First-principles data

DFT-r2SCAN predicts that the (0 0 1) facet of SmFeSi (P4/nmm) (outermost layer Sm, subsurface Si) has an outer atoms move out from slab middle (Sm) of -0.09 Å. DD-RSH-CAM predicts that a Ge antisite on the Hf site in Hf3GeO8 (I-42m) (crystallographic site 4d, (x, y, z) = (0, 0.5, 0.25)) has a transition level above valence band (0/-2) of 5.28 eV and a transition level below conduction band (0/-2) of 2.23 eV.